unsupported 6-cation-layer ZrO2 (101) slab cleaved from the tetragonal P42/nmc phase, Mg in the cation layer nearest the surface, 1 Mg-for-Zr substitution and 1 missing O per 45 Å² cell, nothing adsorbed, axes of the 3.6 × 3.6 × 5.2 Å cell by one-shot HSE06 on r2SCAN+rVV10 orbitals and geometries (remark: not checked against measurements) -> magnesium dissolution energy (rock-salt MgO in, monoclinic ZrO2 out) 0.024 eV per Mg
isolated slab with 6 metal-atom layers built from bulk ferroelectric Pca21 Hf0.5Zr0.5O2 in the (100) orientation, polarization along c, Hf and Zr in alternating planes, 1×2 cell, clean surfaces, 1 Mg substituting for Hf and 1 O vacancy per 51 Å² cell, dopants in the central layers by one-shot HSE06 on r2SCAN+rVV10 orbitals and geometries (remark: not checked against measurements; the doped film is only metastable; includes a rearrangement of a face) -> magnesium dissolution energy (rock-salt MgO in, monoclinic HfO2 out) 1.386 eV per Mg